Compound  Case  Theory  Remark  Harmonic frequency [cm⁻¹]
OH-terminated α-cristobalite SiO₂(101) with 4.9 single Si-OH groups per nm²  band of the Si-O stretch of O bonded to Ga and Si (one mode per cell) at the reacting site after the step O-SiMe3* + GaMe3 → O-GaMe2* + SiMe4 (earlier: SiMe3(NMe2) binds at O-H and loses NMe2 as HNMe2), cell area 1.6 nm²  PBEsol  such values missed their lab check in r2SCAN+rVV10; the product may have lower forms  986